Computed values

- Ti2CSe2 (I4/mmm), pressurized to 6 GPa: r²SCAN+rVV10 (remark: doubtful) D(E) averaged from about 0.2 eV below to about 0.2 eV above E_F 0.302 states/eV per atom
- Cd4SnS3Te2 (I4mm), pressurized to 1.5 GPa: r²SCAN D(E) averaged from about 0.2 eV below to about 0.2 eV above E_F 0.142 states/eV per atom
- MoAg (R-3m): PW91 D(E) averaged from about 0.2 eV below to about 0.2 eV above E_F 0.780 states/eV per atom, relative energy E_rel (reference: Cmmm structure) 7.25 meV atom⁻¹
- Fe3CoPtNi (P3m1), -2.25% biaxial strain in the (0001) plane: PBEsol D(E) averaged from about 0.2 eV below to about 0.2 eV above E_F 1.093 states/eV per atom, spin polarization near the Fermi level 9.64 %, largest atomic spin magnetic moment 2.433 Bohr magnetons
- Ge2SiC (P3m1), (0001) plane strained biaxially by +1.5%: r²SCAN (remark: doubtful) D(E) averaged from about 0.2 eV below to about 0.2 eV above E_F 0.095 states/eV per atom
- ScYAl2As4 (I4/mmm): PBE D(E) averaged from about 0.2 eV below to about 0.2 eV above E_F 0.261 states/eV per atom
- Co4C2AsCl (P-6m2), at 4 GPa: r²SCAN D(E) averaged from about 0.2 eV below to about 0.2 eV above E_F 0.385 states/eV per atom
- TlNdTe2 (R-3m), constrained to the CsNdTe2 lattice: PBEsol D(E) averaged from about 0.2 eV below to about 0.2 eV above E_F 1.428 states/eV per atom, mean carrier speed at the Fermi energy 0.773 10⁵ m/s, spin polarization near the Fermi level 97.89 %, largest atomic spin magnetic moment 3.040 Bohr magnetons
- PtSSe (C2/m), (010) plane strained biaxially by +3%: LDA (remark: doubtful: the result may owe much to the strain of another method's geometry) D(E) averaged from about 0.2 eV below to about 0.2 eV above E_F 0.159 states/eV per atom
- Ta3NbRu4 (Pmmm), at 1.5 GPa: BLYP D(E) averaged from about 0.2 eV below to about 0.2 eV above E_F 0.893 states/eV per atom
- Ti2WCoSi4 (Pm): r²SCAN D(E) averaged from about 0.2 eV below to about 0.2 eV above E_F 0.479 states/eV per atom
- Ti2NiCu (P21/m): PBE D(E) averaged from about 0.2 eV below to about 0.2 eV above E_F 0.668 states/eV per atom
- BaSnSe2Te, 2D form: LDA (VWN) D(E) averaged from about 0.2 eV below to about 0.2 eV above E_F 1.096 states/eV per atom
- CuSn8Sb (C222), constrained to the AuSn8Sb lattice: r²SCAN (remark: doubtful) D(E) averaged from about 0.2 eV below to about 0.2 eV above E_F 0.510 states/eV per atom
- vanadium disulfide, 2D form: PBE D(E) averaged from about 0.2 eV below to about 0.2 eV above E_F 0.415 states/eV per atom, spin polarization near the Fermi level -10.32 %, largest atomic spin magnetic moment 0.763 Bohr magnetons
- W3Ge2Si4 (Cm): PBE (remark: doubtful) D(E) averaged from about 0.2 eV below to about 0.2 eV above E_F 0.126 states/eV per atom